Calculated properties

## NbScTe2 [No. 164]
PET-OMAD-S (machine-learned potential) results
shear modulus (Hill average): 57.30 GPa
Young's modulus (Hill average): 142.6 GPa
elastic constant C11: 129.9 GPa
elastic constant C12: 48.91 GPa
elastic constant C13: 83.24 GPa
elastic constant C33: 180.0 GPa

## Ba2OPbSr [No. 123], (001) in-plane biaxial strain of +3.6%
DFT-PBE results
theoretical band gap: 0.00 eV